Simulation summary

W(001)/Hf$_{0.5}$Zr$_{0.5}$O$_{2}$ (orthorhombic)/W(001) + 6.0 O/nm², Cl on O's site (1.5 Å into the orthorhombic Hf0.5Zr0.5O2 from the electrode's outer plane that the polarization points towards; nearest its centre are Cl at 0.0 Å, W at 2.4 Å and Zr at 2.5 Å) in a stack by PBEsol on r2SCAN geometries (remark: atoms' shifts narrowly missed their lab check; one small model of the interface; the stack has a lower, rebuilt form; includes a wider rearrangement of the stack) → defect-induced initial-state Zr 3d core-level shift for one atom 3.4 Å from the defect center 0.10 eV, defect-induced initial-state W 4f core-level shift for one atom 3.7 Å from the defect center -0.07 eV, defect-induced initial-state O 1s core-level shift for one atom 3.8 Å from the defect center 0.04 eV